Simulation summary

DD-RSH-CAM run on 2H-MoSe2, Bi-on-Mo substitution (Bi_Mo) (remark: not converged with the cell's size; spin-orbit coupling matters here, and is left out; this method missed its lab check) finished: (0/−) thermodynamic transition level above the valence band edge = 0.50 eV, (0/−) thermodynamic transition level below the conduction band edge = 0.88 eV